formula  system  method  remark  result
Ru growth on Ru(0001) by thermal ALD, half-cycle A: Ru(CH2CHCHCH2)(CO)3, half-cycle B: N2O  doses: 10 Pa for 2 s then 100 Pa for 10 s, with 5 s purges  a mean-field microkinetic model on RPBE//rev-vdW-DF2 (worse than guessing on published processes)  this model missed its lab check; the precursor already loosens a ligand as it lands; the model has no sink for the precursor's carbon, so any that stays limits growth; self-limited growth, with solid C favoured  net Ru growth per cycle at 400 °C 2.2 atoms/nm²
RuSi thermal ALD (RuF5/purge/SiH2I2/purge) on RuSi(110) (CsCl-type, Ru/Si-terminated)  doses: 10 Pa for 2 s then 100 Pa for 10 s, with 5 s purges  a mean-field microkinetic model on optB88-vdW//rev-vdW-DF2 (worse than guessing on published processes)  this model missed its lab check; some by-products' volatility is assumed; saturation is unsure, as dense layers rebuild the surface; self-limited growth, off the film's composition  net Ru growth per cycle at 100 °C 1.9 atoms/nm²; net Si growth per cycle at 100 °C 2.9 atoms/nm²